Calculated properties

Formula & Space group & System & Functional & Remark & Result \\
\hline
ferroelectric orthorhombic hafnia & - & nitrogen substitutional on oxygen, charge +2, spin 1/2, on the O site with 3 Hf at a mean 2.10 Å, about C1 symmetry, nucleus: Hf with 6 O at 2.05 to 2.20 Å and 1 N at 2.20 Å, 2.2 Å from the atom with the most spin & HSE06 & the electron may be partly the host's own & local spin population from Voronoi analysis -0.008 electrons; atomic d spin population ρd (PAW sphere) -0.009 electrons \\
beta-silicon nitride & - & hafnium substitutional on silicon, charge -1, spin 1/2, about Cs symmetry, nucleus: Si with 4 N at 1.67 to 1.74 Å, 3.24 Å from the atom with the most spin & HSE06 & - & local spin population from Voronoi analysis 0.003 electrons; s-orbital spin population in the atom's PAW sphere 0.001 electrons; l = 1 component of the spin population in the atom's PAW sphere 0.002 electrons \\
diamond cubic Si & Fd-3m & Cu on Si's site, charge -2, spin 1/2, about Cs symmetry, nucleus: Si with 4 Si at 2.36 to 2.37 Å, 3.94 Å from the atom with the most spin, mean of 2 alike & r²SCAN on HSE06 geometries & - & local spin population from Voronoi analysis 0.028 electrons \\
4H-silicon carbide & P6_3mc, hexagonal & vacancy–germanium defect pair (Va_C–Ge_Si), 4H polytype, charge -1, spin 1/2, on the hexagonal site of C and the hexagonal site of Si, about C1 symmetry, nucleus: Si with 4 C at 1.88 to 1.90 Å, 3.09 Å from the atom with the most spin & HSE06 & - & local spin population from Voronoi analysis 0.023 electrons; s-orbital spin population in the atom's PAW sphere 0.004 electrons; l = 1 component of the spin population in the atom's PAW sphere 0.008 electrons; atomic d spin population ρd (PAW sphere) 0.003 electrons \\